DFT (LDA) predicts that molybdenum(VI) oxide-II (biaxial ε$_{∥}$ = +1.5%, (001) plane) has a calculated bandgap energy of 2.18 eV. In the lab, unstrained MoO3 (Pnma) shows a band gap of 2.9 eV (direct). DFT-r2SCAN predicts that tetragonal Na₂PSe₄Tl [I4̄2m, #121] has a calculated bandgap energy of 2.17 eV. optB86b-vdW gives orthorhombic GaAl$_{2}$As$_{3}$ [Imm2] (P = 2 GPa) a calculated bandgap energy of 1.40 eV. DFT-PBEsol gives orthorhombic MgPbGeO$_{4}$ [Pmc2$_{1}$] an enthalpy of formation of -1.37 eV per atom. DFT-PBEsol gives tetragonal Cs$_{2}$SeF$_{2}$Cl$_{4}$ [I4/mmm] (+2.25% axial strain in the [110] direction) (remark: without LO-TO splitting) a highest optical phonon frequency at Γ of 451 cm^-1. DFT-HSE06 gives monoclinic scandium niobate (ScNbO$_{4}$) [C2/m] an enthalpy of formation of -3.23 eV per atom. vdW-DF2 predicts that orthorhombic CoNi$_{5}$ [Cmmm] has an electronic DOS in a window of about ±0.2 eV centered on the Fermi energy of 1.561 states/eV per atom, a spin polarization ratio near the Fermi energy of -79.46 % and a highest spin magnetic moment among all atomic sites of 1.739 μ_B. evGW0@PBEsol gives Na2InSbI3Br3 [P1] a calculated bandgap energy of 2.58 eV. DFT-PBEsol predicts that Mg3RhAl3Si2 [P-62m] has a resistivity ρ at 300 K of 16.1 uOhm cm. DFT-PBEsol predicts that orthorhombic IrW$_{3}$O$_{8}$ [Immm] has an enthalpy of formation of -1.67 eV per atom. DFT-r2SCAN gives orthorhombic ZrNbMo [Imma] an enthalpy of formation of -0.08 eV per atom. HSE06+BSE gives Ba2GaNbO6 [Fm-3m] an E$_{b}$^exc of the direct-exciton ground state of 1.014 eV and a refractive index at 589 nm including excitonic effects of 2.215. PET-OMat-S (machine-learned potential) gives Mg3Hg2O5 [R-3m] a lowest ω$_{opt}$(Γ) (< 0 if imaginary) of -85.22 cm^-1. DFT-PBEsol predicts that MgCdHg2Te4 [I-42m] (remark: without LO-TO splitting) has a highest optical phonon frequency at Γ of 243 cm^-1. DFT-PBEsol gives tetragonal HfZrZnGa [I$\bar{4}$m2] a K$_{0}$ of 119 GPa. N12 predicts that tetragonal CuInI$_{4}$ [I$\bar{4}$] (remark: doubtful: it relaxed to a cell whose proportions differ from the given one's by over 8%) has an electron band mass of 0.62 m₀.